DFT results

When monoclinic AgHgMg2Zn2 (space group C2/m) (+0.75% (001) biaxial strain) is calculated with BEEF-vdW, the cell volume per atom is 19.8 Å3/atom.